DFT results

Compound & Space group & Case & Theory & Theoretical band gap [eV] \\
\hline
rhombohedral BaSrNCl & R3m & on the lattice of BaSrNBr & DFT (PBEsol) & 1.63 \\
cubic KNbO$_3$ & Pm$\bar{3}$m & +2.4% uniaxial strain along [111] & GW (G₀W₀@PBE) & 2.28 \\